Computed values

Q: What does optB88-vdW give for hafnium disilicide (HfSi$_2$) [C2/c, no. 15]?
A: The density of states within about 0.4 eV of the Fermi energy is 0.267 states/eV per atom.

Task: estimate the DFT (r2SCAN) result for ordered Ta$_{0.5}$Nb$_{0.5}$Ru$_3$ [P4/mmm, no. 123].
Answer: density of states within about 0.4 eV of the Fermi energy 1.055 states/eV per atom and ΔE$_{mix}$ vs. Pm$\bar{3}$m NbRu$_3$ and Pm$\bar{3}$m TaRu$_3$ -0.681 meV per atom

Q: What does DFT (PBEsol) give for the neutral point defect $\mathrm{Mo_{Se}}$ in a sheet of ordered MoSe$_{0.5}$Te$_{1.5}$ (36 atoms per supercell)?
A: The density of states within about 0.4 eV of the Fermi energy is 0.373 states/eV per atom.

Task: estimate the r2SCAN+SOC result for the point defect $\mathrm{Nb_{Pd}}$ in palladium diselenide (PdSe$_2$) [Pa$\bar{3}$, no. 205] (substitution level 1/8).
Answer: density of states within about 0.4 eV of the Fermi energy 0.598 states/eV per atom

Task: estimate the hybrid DFT (HSE06) result for a neutral N interstitial in Hf2GeSb [R3m] (28-atom cell).
Answer: density of states within about 0.4 eV of the Fermi energy 0.359 states/eV per atom

Task: estimate the SG4 result for the point defect $\mathrm{S_{N}}$ (next to 6 Ti) in Ti$_2$V$_2$AlN$_3$ [P6$_3$/mmc, no. 194] (16.7% S doping).
Answer: density of states within about 0.4 eV of the Fermi energy 0.611 states/eV per atom

Task: estimate the DFT (r2SCAN) result for a neutral Pd-on-Ta antisite in TaPd5Al [P4/mmm] (28-atom cell).
Answer: density of states within about 0.4 eV of the Fermi energy 0.317 states/eV per atom

Q: What does hybrid DFT (HSE06) give for Y$_2$Ni$_4$ZnGe$_3$ [C222, no. 21]?
A: The density of states within about 0.4 eV of the Fermi energy is 0.462 states/eV per atom.

Q: What does DFT (PBEsol) give for Ta$_3$TiV$_6$Cu$_2$ [R3m, no. 160]?
A: The density of states within about 0.4 eV of the Fermi energy is 1.147 states/eV per atom and the ΔE$_{mix}$ vs. R$\bar{3}$m Ti$_2$V$_3$Cu and R$\bar{3}$m Ta$_2$V$_3$Cu is 1.986 meV per atom.

Task: estimate the DFT (PBEsol) result for the point defect $\mathrm{Sn_{As}}$ (site 1 of 3) in Zr$_2$CuAs$_4$ [P$\bar{4}$m2, no. 115] (substitution level 1/16).
Answer: density of states within about 0.4 eV of the Fermi energy 0.268 states/eV per atom

Task: estimate the r2SCAN+SOC result for the point defect $\mathrm{In_{Sn}}$ in Zr$_6$PdSn$_2$ [P31m, no. 157] (substitution level 1/6).
Answer: density of states within about 0.4 eV of the Fermi energy 0.910 states/eV per atom

Task: estimate the MS-PBEl result for YTiCu$_2$Pd$_4$ [Pmm2, no. 25].
Answer: density of states within about 0.4 eV of the Fermi energy 0.522 states/eV per atom

Task: estimate the rev-vdW-DF2 result for a neutral Pt vacancy (next to 2 Ag and 10 Pt) in Pt7Ag [Fm-3m] (32-atom cell).
Answer: density of states within about 0.4 eV of the Fermi energy 1.212 states/eV per atom

Q: What does DFT (PBEsol) give for MnRuIrGa [R3m]?
A: The density of states within about 0.4 eV of the Fermi energy is 0.588 states/eV per atom and the maximum spin magnetic moment on a single atom is 3.052 μ_B.

Task: estimate the DFT (r2SCAN) result for TaMnPt$_6$ [P4/mmm, no. 123].
Answer: density of states within about 0.4 eV of the Fermi energy 0.469 states/eV per atom, spin polarisation in the vicinity of the Fermi level 10.69 % and maximum spin magnetic moment on a single atom 4.209 μ_B

Q: What does TPSS give for the point defect $\mathrm{Ag_{Mn}}$ in MnAl$_6$ [Cmcm, no. 63] (substitution level 1/6)?
A: The density of states within about 0.4 eV of the Fermi energy is 0.330 states/eV per atom.

Task: estimate the hybrid DFT (HSE06) result for the neutral point defect $\mathrm{Sc_{Ag}}$ in Sc$_4$Pt$_2$PdAg [R$\bar{3}$m, no. 166] (32 atoms per supercell).
Answer: density of states within about 0.4 eV of the Fermi energy 0.569 states/eV per atom

Task: estimate the DFT (r2SCAN) result for the neutral point defect $\mathrm{Co_{Nb}}$ in Nb$_2$Cr$_3$Co [R$\bar{3}$m, no. 166] (24 atoms per supercell).
Answer: density of states within about 0.4 eV of the Fermi energy 0.951 states/eV per atom, spin polarisation in the vicinity of the Fermi level -5.72 %, net spin magnetisation per cell 12.13 μ_B and maximum spin magnetic moment on a single atom 1.856 μ_B

Q: What does MS-PBEl give for Y$_3$Fe$_4$Si$_4$ [I$\bar{4}$3m, no. 217]?
A: The density of states within about 0.4 eV of the Fermi energy is 0.795 states/eV per atom.

Q: What does DFT (r2SCAN) give for the point defect $\mathrm{Lu_{Sc}}$ in ScTi$_3$ [P6$_3$/mmc, no. 194] (substitution level 1/6)?
A: The density of states within about 0.4 eV of the Fermi energy is 1.141 states/eV per atom.

Task: estimate the hybrid DFT (HSE06) result for Pd substituting for Al in Pt3Al [Pm-3m] (1 in 8).
Answer: density of states within about 0.4 eV of the Fermi energy 0.571 states/eV per atom

Task: estimate the HISS result for O substituting for N (next to 2 Nb and 4 Ti) in Ti3Nb2C2N3 [I4/mmm] (1 in 15).
Answer: density of states within about 0.4 eV of the Fermi energy 0.278 states/eV per atom

Q: What does DFT (PBEsol) give for the point defect $\mathrm{Mn_{Fe}}$ (next to 8 Fe) in Fe$_3$Ir [Fm$\bar{3}$m, no. 225] (substitution level 1/24)?
A: The density of states within about 0.4 eV of the Fermi energy is 0.960 states/eV per atom, the spin polarisation in the vicinity of the Fermi level is 5.34 %, the net spin magnetisation per cell is 68.11 μ_B and the maximum spin magnetic moment on a single atom is 2.669 μ_B.

Task: estimate the DFT (PBEsol) result for WCoPt [Imm2, no. 44].
Answer: density of states within about 0.4 eV of the Fermi energy 0.885 states/eV per atom